PBEsol+SOC gives Pd3Cu (space group P63/mmc) a density of states within about 0.2 eV of the Fermi level of 1.143 states/eV per atom.